Calculated properties

SnGe3 (R3m), As substituting for Ge (next to 1 Ge and 3 Sn), 1 in 21 by PBE (remark: doubtful) → mean density of states in a window of roughly ±0.4 eV centred on EF 0.135 states/eV per atom
Janus SnSSe (P3m1, trigonal), 2D slab, 5 layers by LDA (remark: doubtful: the gap is so narrow that the bands may be inverted) → harmonic mean of the directional hole effective masses 0.390 m_e